Relaxed structures from a DFT study of Sc on S's site in free-standing monolayer 2H-WS2

They can include metastable forms and reference structures, such as a clean host or a free molecule. Learned potentials proposed many of the starting structures, and made any amorphous part.

A slab (S71ScW36, charge +1, net moment 2 μB), relaxed in rev-vdW-DF2:
108
Lattice="19.0394 0 0 -9.5197 16.4886 0 0 0 19" pbc="T T F"
S 0.005 1.835 7.571
S 3.188 1.844 7.711
S 15.823 1.828 7.676
S -1.597 4.62 7.679
S 1.604 4.587 7.71
S -7.903 15.544 7.679
S 7.908 15.537 7.676
S 6.348 1.842 7.788
S 9.518 1.839 7.804
S 12.686 1.844 7.784
S 4.768 4.585 7.786
S 7.934 4.583 7.808
S 11.101 4.584 7.806
S 14.268 4.585 7.776
S -3.183 7.33 7.782
S 0.004 7.347 7.762
S 3.183 7.325 7.787
S 6.35 7.327 7.808
S 9.518 7.327 7.813
S 12.688 7.329 7.804
S -4.764 10.074 7.8
S -1.589 10.08 7.788
S 1.592 10.079 7.79
S 4.765 10.071 7.803
S 7.934 10.07 7.806
S 11.105 10.071 7.804
S -6.349 12.815 7.782
S -3.171 12.821 7.789
S 0.001 12.825 7.793
S 3.174 12.819 7.79
S 6.353 12.812 7.784
S 9.518 12.811 7.776
S -4.742 15.567 7.762
S -1.582 15.576 7.791
S 1.582 15.576 7.79
S 4.74 15.561 7.759
W -0.005 0.04 9.159
W -1.555 2.724 9.159
W 1.524 2.712 9.226
W 3.153 0.017 9.288
W 15.888 0.013 9.275
W 4.736 2.748 9.346
W 14.303 2.749 9.336
W -3.16 5.475 9.333
W 0.005 5.47 9.287
W 3.161 5.476 9.346
W -7.944 13.762 9.333
W 7.945 13.76 9.336
W 6.341 0.005 9.356
W 9.52 0.003 9.372
W 12.7 0.007 9.353
W 7.926 2.749 9.379
W 11.111 2.75 9.378
W 6.342 5.494 9.38
W 9.519 5.496 9.388
W 12.696 5.494 9.375
W -4.757 8.238 9.374
W -1.586 8.236 9.352
W 1.588 8.237 9.355
W 4.757 8.237 9.379
W 7.932 8.244 9.388
W 11.106 8.244 9.386
W -6.35 10.997 9.374
W -3.174 10.992 9.369
W 0.001 10.99 9.366
W 3.176 10.992 9.371
W 6.351 10.995 9.377
W 9.52 10.996 9.375
W -4.767 13.745 9.352
W -1.588 13.743 9.366
W 1.591 13.743 9.366
W 4.769 13.744 9.353
S -1.521 4.476 10.85
S -7.99 15.681 10.85
S 3.065 1.824 10.872
S 6.315 1.831 10.936
S 12.726 1.834 10.931
S 15.985 1.822 10.867
S 1.527 4.491 10.871
S 4.735 4.566 10.934
S 14.306 4.568 10.924
S -3.156 7.298 10.928
S 0 7.285 10.902
S 3.156 7.302 10.936
S -4.758 10.077 10.947
S -1.585 10.064 10.937
S 1.585 10.066 10.94
S -3.183 12.832 10.937
S 0.001 12.825 10.94
S 3.184 12.833 10.939
S -6.364 12.854 10.928
S 6.365 12.852 10.93
S 9.522 12.853 10.924
S -4.797 15.594 10.903
S -1.596 15.576 10.94
S 1.6 15.578 10.939
S 4.8 15.596 10.898
S 7.984 15.68 10.866
S 9.519 1.831 10.951
S 7.926 4.576 10.96
S 11.115 4.577 10.957
S 6.339 7.324 10.959
S 9.52 7.329 10.965
S 12.701 7.324 10.955
S 4.759 10.077 10.951
S 7.935 10.085 10.957
S 11.107 10.085 10.955
Sc -0.315 1.649 11.429

A slab (S71ScW36, net moment 1 μB), relaxed in rev-vdW-DF2:
108
Lattice="19.0394 0 0 -9.5197 16.4886 0 0 0 19" pbc="T T F"
S 0.005 1.829 7.628
S 3.218 1.816 7.721
S 1.595 4.651 7.703
S -7.897 15.542 7.721
S 7.876 15.53 7.703
S 6.353 1.842 7.824
S 9.523 1.838 7.844
S 12.696 1.84 7.827
S 15.86 1.836 7.752
S -1.593 4.583 7.753
S 4.775 4.585 7.806
S 7.942 4.581 7.842
S 11.112 4.58 7.848
S 14.282 4.579 7.828
S -3.179 7.322 7.827
S 3.184 7.342 7.81
S 6.354 7.33 7.836
S 9.527 7.325 7.849
S 12.696 7.323 7.848
S -0.006 7.359 7.792
S -4.763 10.071 7.844
S -1.595 10.084 7.829
S 1.584 10.087 7.821
S 4.761 10.076 7.83
S 7.936 10.069 7.836
S 11.11 10.068 7.842
S -6.351 12.814 7.824
S -3.176 12.822 7.832
S -0.008 12.829 7.831
S 3.162 12.821 7.821
S 6.34 12.808 7.81
S 9.523 12.81 7.807
S -4.745 15.564 7.803
S -1.586 15.576 7.832
S 1.575 15.576 7.829
S 4.73 15.563 7.792
W 19.006 0.005 9.197
W 1.568 2.774 9.196
W 3.151 0.013 9.318
W -1.508 2.702 9.277
W 0.008 5.487 9.319
W 6.358 16.486 9.318
W 6.337 0.007 9.395
W 9.517 0.002 9.412
W 12.695 0.001 9.392
W 7.929 2.749 9.415
W 11.117 2.746 9.418
W 14.311 2.739 9.385
W 4.736 2.752 9.369
W -3.15 5.473 9.385
W 3.164 5.488 9.359
W 6.344 5.495 9.406
W 9.524 5.494 9.424
W 12.705 5.489 9.42
W -4.753 8.236 9.418
W -1.587 8.242 9.392
W 1.586 8.245 9.382
W 4.758 8.243 9.403
W 7.935 8.243 9.417
W 11.111 8.242 9.424
W -6.349 10.995 9.415
W -3.177 10.994 9.412
W -0.003 10.994 9.403
W 3.171 10.994 9.4
W 6.347 10.995 9.403
W 9.52 10.995 9.406
W -4.771 13.746 9.395
W -1.593 13.744 9.408
W 1.584 13.743 9.403
W 4.759 13.741 9.382
W 7.935 13.753 9.359
W 11.091 13.759 9.37
S 3.054 1.841 10.906
S 15.984 1.808 10.909
S -1.508 4.489 10.908
S 1.534 4.504 10.886
S 0.004 7.295 10.936
S -4.804 15.598 10.94
S 4.79 15.585 10.936
S -8.001 15.672 10.906
S 7.972 15.656 10.886
S 6.311 1.838 10.968
S 9.521 1.831 10.99
S 12.729 1.826 10.974
S 4.733 4.574 10.954
S 7.925 4.579 10.991
S 11.118 4.574 10.997
S 14.316 4.559 10.972
S -3.15 7.3 10.974
S 3.158 7.306 10.957
S 6.339 7.326 10.984
S 9.52 7.328 10.998
S 12.704 7.321 10.997
S -4.759 10.076 10.99
S -1.585 10.069 10.978
S 1.585 10.068 10.971
S 4.757 10.078 10.977
S 7.932 10.085 10.985
S 11.103 10.085 10.991
S -3.186 12.834 10.981
S -0.002 12.826 10.979
S 3.179 12.83 10.971
S 6.358 12.849 10.957
S -6.37 12.853 10.968
S 9.511 12.851 10.954
S -1.602 15.579 10.981
S 1.594 15.575 10.978
Sc 0.344 1.636 11.372

A slab (S71ScW36, charge -1), relaxed in rev-vdW-DF2:
108
Lattice="19.0394 0 0 -9.5197 16.4886 0 0 0 19" pbc="T T F"
S 0.001 1.832 7.661
S 3.223 1.809 7.747
S 15.818 1.809 7.745
S -1.592 4.635 7.745
S 1.592 4.634 7.746
S -7.888 15.542 7.747
S 7.889 15.541 7.745
S 12.683 1.836 7.849
S 4.767 4.584 7.843
S 14.273 4.584 7.841
S -3.182 7.336 7.849
S 3.182 7.335 7.85
S 0 7.362 7.822
S 6.345 12.813 7.849
S 9.52 12.817 7.842
S -4.731 15.556 7.824
S 4.731 15.556 7.821
S 6.357 1.836 7.851
S 9.519 1.835 7.872
S 7.935 4.581 7.876
S 11.103 4.581 7.875
S 6.349 7.329 7.875
S 9.52 7.328 7.883
S 12.69 7.33 7.874
S -4.762 10.075 7.872
S -1.589 10.086 7.859
S 1.589 10.086 7.859
S 4.762 10.075 7.872
S 7.933 10.073 7.875
S 11.107 10.074 7.875
S -6.345 12.814 7.85
S -3.167 12.818 7.86
S 0 12.825 7.864
S 3.166 12.817 7.858
S -1.577 15.57 7.86
S 1.577 15.57 7.859
W -0.001 0.018 9.243
W -1.57 2.739 9.243
W 1.571 2.738 9.244
W 3.167 0.004 9.341
W 15.873 0.003 9.339
W -0.001 5.488 9.34
W 6.346 -0.001 9.421
W 9.52 -0.001 9.441
W 12.693 -0.001 9.418
W 4.738 2.74 9.397
W 7.928 2.745 9.445
W 11.112 2.745 9.443
W 14.302 2.74 9.394
W -3.155 5.481 9.394
W 3.155 5.48 9.396
W 6.339 5.492 9.441
W 12.701 5.492 9.44
W -4.755 8.241 9.444
W -1.586 8.244 9.419
W 1.586 8.244 9.419
W 4.755 8.241 9.444
W -6.347 10.999 9.444
W -3.172 10.993 9.441
W 0 10.992 9.437
W 3.172 10.993 9.441
W 6.347 10.999 9.444
W 9.52 11.001 9.441
W -4.76 13.741 9.42
W -1.587 13.741 9.438
W 1.587 13.741 9.437
W 4.759 13.741 9.418
W -7.938 13.764 9.396
W 7.938 13.764 9.395
W 9.52 5.494 9.455
W 7.931 8.245 9.455
W 11.108 8.245 9.455
S 3.057 1.825 10.922
S 15.982 1.824 10.919
S -1.523 4.484 10.92
S 1.522 4.483 10.92
S -7.985 15.677 10.921
S 7.984 15.676 10.92
S 6.311 1.83 10.996
S 9.52 1.83 11.018
S 12.729 1.83 10.994
S 4.726 4.561 10.985
S 7.922 4.575 11.022
S 11.118 4.574 11.021
S 14.313 4.561 10.983
S -3.153 7.298 10.994
S 0 7.289 10.963
S 3.153 7.298 10.995
S 6.336 7.322 11.022
S 9.52 7.328 11.03
S 12.703 7.321 11.021
S -4.758 10.077 11.018
S -1.584 10.066 11.009
S 1.584 10.066 11.009
S 4.758 10.078 11.017
S 7.934 10.089 11.021
S 11.105 10.089 11.021
S -3.181 12.831 11.01
S 0 12.824 11.013
S 3.181 12.832 11.009
S -6.363 12.857 10.996
S 6.362 12.857 10.994
S 9.519 12.863 10.984
S -4.794 15.592 10.965
S -1.596 15.575 11.01
S 1.597 15.576 11.009
S 4.794 15.592 10.962
Sc 0 1.83 11.339
